Simulation summary

InPtLi$_{2}$ (space group #216) (r2SCAN-relaxed structure) was studied in r2SCAN meta-GGA, where its ballistic-limit conductance per cross-sectional area, current crossing the (001) plane equals 0.818 ×10¹⁵ S/m², its ballistic-limit conductance per cross-sectional area, current crossing the (110) plane equals 0.779 ×10¹⁵ S/m² and its ballistic-limit conductance per cross-sectional area, current crossing the (111) plane equals 0.785 ×10¹⁵ S/m².